First-principles data

4H-silicon carbide (P6<sub>3</sub>mc, hexagonal), pair made of substitutional O on the C site and the Si vacancy, 4H polytype, charge -1, spin 1/2, on the hexagonal site of C and the quasi-cubic site of Si, about C1 symmetry, nucleus: C with 3 Si at 1.78 to 1.80 Å, 3.33 Å from the atom with the most spin
functional: DFT-HSE06
isotropic HFCC for ¹³C: 20.2 MHz
¹³C anisotropic hyperfine parameter b (A∥ = a + 2b): 4.49 MHz
N↑ − N↓ in the atom's Voronoi cell: 0.047 electrons
net s-electron spin within the atom's projector augmented-wave sphere: 0.004 electrons
p contribution to the site's PAW-sphere spin magnetisation: 0.024 electrons

cubic diamond (carbon), substitutional F, charge 0, spin 3/2, about C3v symmetry, nucleus: C with 4 C at 1.53 to 1.55 Å, 2.32 Å from the atom with the most spin, mean of 6 alike
functional: r²SCAN on HSE06 geometries
remark: a state with opposed spins is lower; not HSE06's ground state; in a test radical the isotropic part was over 25% off the all-electron value
isotropic HFCC for ¹³C: 14.1 MHz
¹³C anisotropic hyperfine parameter b (A∥ = a + 2b): 1.53 MHz